{"compound": "unsupported 8-cation-layer (101) slab cleaved from ferroelectric o-ZrO2 (Pca21)", "system": "polar axis ∥ c, 3 (O → NH)/37 Å² on each face, +/− faces defined by as-cut P", "method": "HSE06 on r2SCAN+rVV10 geometries", "remark": "not checked against measurements; the film left that phase as it relaxed, and what it became depends on the search; sensitive to the arrangement of H; the k-mesh can miss a band edge", "ionisation potential at the positive polar surface [eV]": 5.15, "ionization potential of the negatively polarized surface [eV]": 5.15, "depth of the conduction band minimum below the vacuum level of the positive polar face [eV]": 0.92, "electron affinity (EA) on the face with negative polarisation charge [eV]": 0.92, "calculated band gap Eg (counting any surface states) [eV]": 4.23}
{"compound": "slab model of the monoclinic HfO2 (001) surface (P21/c, free-standing, 8 cation layers)", "system": "pristine surface", "method": "r2SCAN+rVV10", "remark": "the same calculation in HSE06 missed its lab check; the k-mesh can miss a band edge", "IP (bulk VBM, average of both sides) [eV]": 7.75}
{"compound": "unsupported 6-cation-layer Hf0.5Zr0.5O2 (001) slab cleaved from the antipolar Pbca phase", "system": "indexed with a = 10.0 Å, b = 5.2 Å, c = 5.1 Å, alternating Hf/Zr planes, +3% in-plane biaxial strain, unpassivated", "method": "one-shot HSE06 on r2SCAN+rVV10 orbitals and geometries", "remark": "not checked against measurements; the k-mesh can miss a band edge", "average ionization potential of the two surfaces [eV]": 8.80, "electron affinity averaged over both surfaces [eV]": 3.44, "calculated band gap Eg (counting any surface states) [eV]": 5.36}